DFT results

Calculations on substitutional Ti solute on the Co site at the core of a basal-slip ⟨a⟩ edge dislocation in hexagonal Co in P6_3/mmc (b = 1/3⟨11-20⟩, line direction ⟨1-100⟩, slip plane (0001), one defect per 8.7 Å of dislocation line) with RPBE yield a shortest interatomic distance to Ti at the core of 2.5 angstrom, a Löwdin Q(Ti), core site of 0.15 e, a m_Hirshfeld(Ti) at the dislocation core of 0.73 μ_B, a core-centre distance of the minimum-energy site of 3.1 angstrom and an excess Voronoi volume of the lowest-energy site, evaluated in the undecorated dislocation core of 6.3 %.